Computed values

Crystal	Case	Theory	Remark	Onset of the O K-edge absorption (where the cross-section reaches 0.25 Mb) [eV]	Centroid of the O K-edge absorption (over 528 to 548 eV) [eV]	Peak energy of the O K-edge absorption (1st of 3 peaks) [eV]	Peak energy of the O K-edge absorption (2nd of 3 peaks) [eV]	Peak energy of the O K-edge absorption (3rd of 3 peaks) [eV]
amorphous InGaZnO4 of low density (5.53 g/cm³)	O atom (neighbours Ga at 1.90 Å (which has 4 O), Ga at 1.95 Å (4 O), Zn at 2.09 Å (4 O), In at 2.31 Å (4 O); 2.86 Å from the defect) at an O vacancy (charge +2; the missing O was bonded to 1 In and 2 Ga; nearest metals In at 2.1 Å, Ga at 2.6 Å, Ga at 2.6 Å, In at 3.3 Å and Zn at 3.4 Å), 1 eV broadening, energy scale calibrated to ZnO's measured peak	r²SCAN with a full core hole	such values missed their lab check; a learned potential made the glass	532.78	538.59	534.1	536.9	543.1